[DFT-LDA] Pd5In in P4/mmm, #123: average DOS within approximately ±0.2 eV of the Fermi level = 0.952 states/eV per atom
[HSE03] TiAg in Pmma, -2.4% biaxial strain in the (010) plane: average DOS within approximately ±0.2 eV of the Fermi level = 0.592 states/eV per atom, spin polarisation near the Fermi level = -10.40 %, max. atomic spin moment ms = 1.246 μB, mean in-plane stress (negative in compression) = -4.597 GPa
[r2SCAN meta-GGA] ZrCu2Pb2 in I4/mmm, #139, same cell size and shape as ZrCu2Ge2: average DOS within approximately ±0.2 eV of the Fermi level = 0.333 states/eV per atom
[WC] Fe6SiGe2 in P-62m, #189: average DOS within approximately ±0.2 eV of the Fermi level = 0.607 states/eV per atom, spin polarisation near the Fermi level = -57.82 %, max. atomic spin moment ms = 2.269 μB
[r²SCAN+SOC] AgGeP2 in I-42d, #122: average DOS within approximately ±0.2 eV of the Fermi level = 0.520 states/eV per atom
[HSE06 hybrid DFT] Li3Ga in Fm-3m, #225, (110) plane strained biaxially by -2.4%: average DOS within approximately ±0.2 eV of the Fermi level = 0.331 states/eV per atom, average vF = 9.612 10⁵ m/s, energy difference ΔE with respect to the unstrained lattice = 3.615 meV/atom, mean in-plane stress (negative in compression) = -1.800 GPa
[MS0] MoTiSe2Te2 in P2/m: average DOS within approximately ±0.2 eV of the Fermi level = 0.649 states/eV per atom
[HSE06 hybrid DFT] HfAg5 in P4/mmm, #123, (001) plane strained biaxially by +1%: average DOS within approximately ±0.2 eV of the Fermi level = 0.474 states/eV per atom, mean in-plane stress (negative in compression) = 0.874 GPa
[r2SCAN meta-GGA] Ti2V3Cr in R-3m, #166: average DOS within approximately ±0.2 eV of the Fermi level = 1.526 states/eV per atom
[r²SCAN+rVV10] LaCoAl5 in P4/mmm, #123, under 3 GPa pressure: average DOS within approximately ±0.2 eV of the Fermi level = 0.250 states/eV per atom
[optB86b-vdW] L12 Pt3Pd: average DOS within approximately ±0.2 eV of the Fermi level = 1.865 states/eV per atom
[DFT-LDA] CaF2-type cobalt disilicide, ε_biax = +2% in the (111) plane, all other strains zero: average DOS within approximately ±0.2 eV of the Fermi level = 0.354 states/eV per atom, average vF = 7.301 10⁵ m/s, unscreened plasma energy averaged over polarisation directions = 6.374 eV, ħω_p,ab = 6.343 eV, unscreened plasma frequency along c = 6.436 eV, ρ0λ averaged over transport directions = 9.342 10⁻¹⁶ Ω m²; vs experimental value: unstrained CoSi2 (Fm-3m): plasma energy = 5.8 eV (optical)
[r2SCAN meta-GGA] YTiInGa in F-43m, #216 (remark: not the ground state): average DOS within approximately ±0.2 eV of the Fermi level = 0.626 states/eV per atom, average vF = 4.369 10⁵ m/s, spin polarisation near the Fermi level = 31.66 %, max. atomic spin moment ms = 1.510 μB
[optB88-vdW] Hf2RuCu in Fm-3m, #225: average DOS within approximately ±0.2 eV of the Fermi level = 0.759 states/eV per atom, average vF = 3.757 10⁵ m/s
[r²SCAN+SOC] HfZr3Ag2 in P4mm: average DOS within approximately ±0.2 eV of the Fermi level = 0.496 states/eV per atom
[r²SCAN-L] Nb2Pb in I4/mmm, #139: average DOS within approximately ±0.2 eV of the Fermi level = 0.451 states/eV per atom, average vF = 4.238 10⁵ m/s
[DFT (PBEsol)] Zn8AgAu in P2/m, #10: average DOS within approximately ±0.2 eV of the Fermi level = 0.310 states/eV per atom
[HSE06 hybrid DFT] YTiAl in P4/nmm, on the lattice of YHfAl: average DOS within approximately ±0.2 eV of the Fermi level = 0.705 states/eV per atom
[r2SCAN meta-GGA] Pd2InCu3 in P4/mmm: average DOS within approximately ±0.2 eV of the Fermi level = 0.297 states/eV per atom, unscreened plasma energy averaged over polarisation directions = 6.127 eV, ħω_p,ab = 6.457 eV, unscreened plasma frequency along c = 5.407 eV, ρ0λ averaged over transport directions = 11.30 10⁻¹⁶ Ω m², bulk resistivity × MFP, basal plane = 10.26 10⁻¹⁶ Ω m²
[OFR2] HfFe5 in F-43m, #216: average DOS within approximately ±0.2 eV of the Fermi level = 0.592 states/eV per atom, spin polarisation near the Fermi level = -14.52 %, max. atomic spin moment ms = 2.946 μB
[MS-PBEl] MnSnS4 in P2/m, #10, sheared by +3% between the [010] and [001] axes: average DOS within approximately ±0.2 eV of the Fermi level = 0.052 states/eV per atom, spin polarisation near the Fermi level = 24.21 %, max. atomic spin moment ms = 3.092 μB
[MS1] Ni7Ge in Fm-3m, +2.4% biaxial strain in the (001) plane: average DOS within approximately ±0.2 eV of the Fermi level = 0.817 states/eV per atom, spin polarisation near the Fermi level = -58.46 %, max. atomic spin moment ms = 0.938 μB
[r2SCAN meta-GGA] BaCaCuAg in Amm2, #38, same cell size and shape as BaCaAuAg: average DOS within approximately ±0.2 eV of the Fermi level = 0.623 states/eV per atom, average vF = 4.530 10⁵ m/s, unscreened plasma energy averaged over polarisation directions = 3.770 eV, ρ0λ averaged over transport directions = 18.71 10⁻¹⁶ Ω m²
[DFT (PBEsol)] YScB4 in P6/mmm: average DOS within approximately ±0.2 eV of the Fermi level = 0.318 states/eV per atom, arithmetic mean of the Voigt and Reuss shear moduli = 180.6 GPa, E_VRH = 408.7 GPa, stiffness matrix element C11 = 441.3 GPa, stiffness matrix element C12 = 40.97 GPa, stiffness matrix element C13 = 84.44 GPa